DFT results

[r2SCAN] Rb2Au3Sb4 (space group C2/m): mass per unit volume = 6.78 g/cm^3, formation energy with respect to competing phases = 170 meV per atom, cohesive energy (E_coh) = 2.64 eV/atom, N(E_F) = 0.26 per eV per atom
[r2SCAN+rVV10] Y3Ni3Sb4 (space group I-43d): mass per unit volume = 7.36 g/cm^3, formation energy with respect to competing phases = 44 meV per atom, cohesive energy (E_coh) = 4.78 eV/atom, N(E_F) = 0.47 per eV per atom
[r2SCAN+rVV10] Ag2HgSnS4 (space group I-42m): mass per unit volume = 5.66 g/cm^3, formation energy with respect to competing phases = 21 meV per atom, cohesive energy (E_coh) = 3.15 eV/atom [experiment: Ag2HgSnS4 (orthorhombic): density = 5.774 g/cm³ (calculated from lattice parameters, X-ray)]
[r2SCAN+U] ZnMnSnO4 (space group P4_122): mass per unit volume = 5.97 g/cm^3, formation energy with respect to competing phases = 11 meV per atom
[r2SCAN+U] Sr3LaMnCrO8 (space group Amm2): mass per unit volume = 5.79 g/cm^3, formation energy with respect to competing phases = -11 meV per atom
[r2SCAN] Sc5ZrN4 (space group C2/m): mass per unit volume = 4.38 g/cm^3, formation energy with respect to competing phases = 69 meV per atom, cohesive energy (E_coh) = 6.19 eV/atom, N(E_F) = 0.39 per eV per atom
[r2SCAN] NbCuGe (space group Pnma): mass per unit volume = 8.61 g/cm^3, formation energy with respect to competing phases = 15 meV per atom, cohesive energy (E_coh) = 5.06 eV/atom, N(E_F) = 0.10 per eV per atom
[r2SCAN] BaCa2MgSi2O8 (space group P-3): mass per unit volume = 4.09 g/cm^3, formation energy with respect to competing phases = -8 meV per atom, cohesive energy (E_coh) = 6.11 eV/atom
[r2SCAN] CaCd(CO3)2 (space group R-3): mass per unit volume = 3.81 g/cm^3, formation energy with respect to competing phases = 0 meV per atom, cohesive energy (E_coh) = 5.51 eV/atom
[r2SCAN] LuCu4In (space group F-43m): mass per unit volume = 10.07 g/cm^3, formation energy with respect to competing phases = -60 meV per atom, cohesive energy (E_coh) = 4.03 eV/atom, N(E_F) = 0.09 per eV per atom
[r2SCAN] Ni3Rh5 (space group Cmmm): mass per unit volume = 11.22 g/cm^3, formation energy with respect to competing phases = 37 meV per atom, cohesive energy (E_coh) = 5.11 eV/atom, N(E_F) = 1.16 per eV per atom
[r2SCAN+rVV10] InGa3Te4 (space group P6_3mc): mass per unit volume = 5.47 g/cm^3, formation energy with respect to competing phases = 17 meV per atom, cohesive energy (E_coh) = 3.12 eV/atom
[r2SCAN+rVV10] niobium(IV) telluride (NbTe2) (space group P-6m2): mass per unit volume = 7.00 g/cm^3, formation energy with respect to competing phases = -49 meV per atom, cohesive energy (E_coh) = 4.47 eV/atom, N(E_F) = 0.43 per eV per atom [experiment: NbTe2 (monoclinic, distorted octahedral, C2/m): density = 7.37 g/cm³]
[r2SCAN] Ac4As3S (space group Cmmm): mass per unit volume = 7.52 g/cm^3, formation energy with respect to competing phases = -1 meV per atom, cohesive energy (E_coh) = 5.15 eV/atom, N(E_F) = 0.25 per eV per atom
[r2SCAN+U] FeVMoO7 (space group P-1): mass per unit volume = 3.63 g/cm^3, formation energy with respect to competing phases = 7 meV per atom
[r2SCAN] Zn3InAlO6 (space group R3m): mass per unit volume = 5.73 g/cm^3, formation energy with respect to competing phases = 33 meV per atom, cohesive energy (E_coh) = 4.55 eV/atom
[r2SCAN+rVV10] Bi4Te3 (space group R-3m): mass per unit volume = 8.24 g/cm^3, formation energy with respect to competing phases = 9 meV per atom, cohesive energy (E_coh) = 2.72 eV/atom, N(E_F) = 0.04 per eV per atom [experiment: Bi4Te3 (pilsenite, R-3m): density = 8.45 g/cm³]
[r2SCAN+rVV10] Si3As4 (space group I-42m): mass per unit volume = 4.23 g/cm^3, formation energy with respect to competing phases = 53 meV per atom, cohesive energy (E_coh) = 3.87 eV/atom
[r2SCAN] CrPt5 (space group Cmmm): mass per unit volume = 18.98 g/cm^3, formation energy with respect to competing phases = -5 meV per atom, cohesive energy (E_coh) = 5.53 eV/atom, N(E_F) = 1.21 per eV per atom
[r2SCAN] FeSb3O7 (space group C222_1): mass per unit volume = 6.34 g/cm^3, formation energy with respect to competing phases = 237 meV per atom, cohesive energy (E_coh) = 4.21 eV/atom
[r2SCAN] LiMgP (space group P-43m): mass per unit volume = 1.89 g/cm^3, formation energy with respect to competing phases = 20 meV per atom, cohesive energy (E_coh) = 3.11 eV/atom
[r2SCAN] LuMn6Sn4Ge2 (space group P6/mmm): mass per unit volume = 8.16 g/cm^3, formation energy with respect to competing phases = 1 meV per atom, cohesive energy (E_coh) = 3.65 eV/atom, N(E_F) = 0.55 per eV per atom
[r2SCAN+rVV10] MgB4 (space group Pnma): mass per unit volume = 2.53 g/cm^3, formation energy with respect to competing phases = -3 meV per atom, cohesive energy (E_coh) = 5.58 eV/atom [experiment: density = 2.495 g/cm³ (pycnometry)]
[r2SCAN] half-Heusler TaFeSb: mass per unit volume = 11.51 g/cm^3, formation energy with respect to competing phases = -55 meV per atom, cohesive energy (E_coh) = 5.24 eV/atom